Computed values

PET-MAD-S 1.6 (machine-learned potential) run on Sc2Ag2Cu2MgIn (P-4m2, #115) finished: arithmetic mean of the Voigt and Reuss shear moduli = 30.32 GPa, E_Hill = 81.26 GPa, elastic stiffness c11 = 140.4 GPa, elastic stiffness c12 = 38.59 GPa, elastic stiffness c13 = 75.24 GPa, elastic stiffness c33 = 103.0 GPa
SevenNet-0 (machine-learned potential) run on Li2CaPH (Cmcm, #63) finished: arithmetic mean of the Voigt and Reuss shear moduli = 31.32 GPa, E_Hill = 77.17 GPa, Poisson's ratio (Hill) = 0.232, aggregate compressional wave velocity V_P = 6.986 km s⁻¹, polycrystalline shear wave velocity = 4.126 km s⁻¹, Debye temperature from elastic constants = 545.7 K
SevenNet-0 (machine-learned potential) run on TaFeSb (P63mc, #186) finished: arithmetic mean of the Voigt and Reuss shear moduli = 35.56 GPa, E_Hill = 98.90 GPa, elastic stiffness c11 = 204.5 GPa, elastic stiffness c12 = 144.7 GPa, elastic stiffness c13 = 112.9 GPa, elastic stiffness c33 = 210.3 GPa
MACE-MPA-0 (machine-learned potential) run on NbCu3 (Pm-3m, #221), at the lattice parameters of NbRu3 finished: arithmetic mean of the Voigt and Reuss shear moduli = 22.45 GPa, E_Hill = 62.91 GPa, elastic stiffness c11 = 117.7 GPa, elastic stiffness c12 = 99.97 GPa, elastic stiffness c44 = 41.00 GPa, Poisson's ratio (Hill) = 0.401